Calculated properties

## Hf(H3SiO4)(OH)(H2O)5²⁺ (aq), distorted pentagonal bipyramidal, singlet, ligand bound by 1 O, protonated at O ×3; ligand, in any protonation state: silicate
B3LYP-D4/C-PCM with no outer waters results
bond length between Hf and the ligand O atom: 2.015 angstrom
Hf–O(hydroxide) bond distance: 1.972 angstrom
shortest Hf–O(aqua) bond length: 2.220 angstrom
maximum Hf–O distance to coordinated water: 2.313 angstrom